{"compound": "LaRuCH2", "space_group": "P4/mmm, No. 123", "method": "r2SCAN+rVV10", "net magnetic moment μ [Bohr magnetons per atom]": 0.00}
{"compound": "Ni3In2Sb", "space_group": "P-6m2, No. 187", "method": "DFT (r2SCAN)", "net magnetic moment μ [Bohr magnetons per atom]": 0.00}
{"compound": "hexagonal LiBH4", "space_group": "P63mc", "method": "r2SCAN+rVV10", "net magnetic moment μ [Bohr magnetons per atom]": 0.00}
{"compound": "Rh2CuSb", "space_group": "I4/mmm", "method": "r2SCAN+rVV10", "net magnetic moment μ [Bohr magnetons per atom]": 0.00}
{"compound": "theta-tantalum nitride", "method": "DFT (r2SCAN)", "net magnetic moment μ [Bohr magnetons per atom]": 0.00}
{"compound": "CsSc3Bi2Te2", "space_group": "P3m1, No. 156", "method": "DFT (PBEsol)", "net magnetic moment μ [Bohr magnetons per atom]": 0.00}
{"compound": "K4Br3Cl", "space_group": "Pm-3m, No. 221", "method": "r2SCAN+rVV10", "net magnetic moment μ [Bohr magnetons per atom]": 0.00}
{"compound": "Li3Sb(BO3)2", "space_group": "P21/c", "method": "DFT (r2SCAN)", "net magnetic moment μ [Bohr magnetons per atom]": 0.00}
{"compound": "tungsten dichloride dioxide (WO2Cl2)", "space_group": "Imm2, No. 44", "method": "r2SCAN+D4", "net magnetic moment μ [Bohr magnetons per atom]": 0.00}
{"compound": "AsOBr", "space_group": "P21/c", "method": "r2SCAN+D4", "net magnetic moment μ [Bohr magnetons per atom]": 0.00}
{"compound": "InTaOF4", "space_group": "P-1, No. 2", "method": "r2SCAN+rVV10", "net magnetic moment μ [Bohr magnetons per atom]": 0.00}
{"compound": "MgCu2Si2", "space_group": "I4/mmm", "method": "DFT (PBEsol)", "net magnetic moment μ [Bohr magnetons per atom]": 0.00}
{"compound": "ZrBeB", "space_group": "P63/mmc, No. 194", "method": "r2SCAN+rVV10", "net magnetic moment μ [Bohr magnetons per atom]": 0.00}
{"compound": "LuUC2", "space_group": "R-3m, No. 166", "method": "DFT (PBEsol)", "net magnetic moment μ [Bohr magnetons per atom]": 0.00}
{"compound": "RaBaCu4As4", "space_group": "Cmmm, No. 65", "method": "DFT (PBEsol)", "net magnetic moment μ [Bohr magnetons per atom]": 0.00}
{"compound": "AuTaS2", "space_group": "P-6m2, No. 187", "method": "DFT (r2SCAN)", "net magnetic moment μ [Bohr magnetons per atom]": 0.00}
{"compound": "Au4Si", "space_group": "I-42m, No. 121", "method": "DFT (r2SCAN)", "net magnetic moment μ [Bohr magnetons per atom]": 0.00}
{"compound": "Ba3SiO", "space_group": "P63/m, No. 176", "method": "hybrid DFT (HSE06)", "net magnetic moment μ [Bohr magnetons per atom]": 0.00}
{"compound": "LiRu2B2", "space_group": "P4/mbm, No. 127", "method": "DFT (PBEsol)", "net magnetic moment μ [Bohr magnetons per atom]": 0.00}
{"compound": "Na2SbAsSe4", "space_group": "P1, No. 1", "method": "r2SCAN+rVV10", "net magnetic moment μ [Bohr magnetons per atom]": 0.00}
{"compound": "NbW", "space_group": "Imma, No. 74", "method": "DFT (r2SCAN)", "net magnetic moment μ [Bohr magnetons per atom]": 0.00}
{"compound": "Zr3C", "space_group": "P63/mmc, No. 194", "method": "DFT (r2SCAN)", "net magnetic moment μ [Bohr magnetons per atom]": 0.00}
{"compound": "VIr2B2", "space_group": "Cc, No. 9", "method": "DFT (r2SCAN)", "remark": "the magnetic order is undecided", "net magnetic moment μ [Bohr magnetons per atom]": 0.00}
{"compound": "TiSnO4", "space_group": "Pc, No. 7", "method": "r2SCAN+rVV10", "net magnetic moment μ [Bohr magnetons per atom]": 0.00}